According to r2SCAN on r2SCAN+rVV10 geometries, a surface Al atom (bonded to 4 O; 3.0 Å below the adsorbate-free surface's top heavy atom) beside reacted Hf(NEtMe)4 (turned into C12H33HfN4 (with H from the slab, on O)) on amorphous Al2O3 with 7.2 OH per nm² (coverage 0.45 per nm²) (remark: one small patch, and a learned potential made the glass; the surface is metastable, as it has a lower form; other products may be lower) has a Bader charge of Al (ground state) of 2.48 e and a Bader charge of Al (with the core hole, counting its charge) of 2.94 e.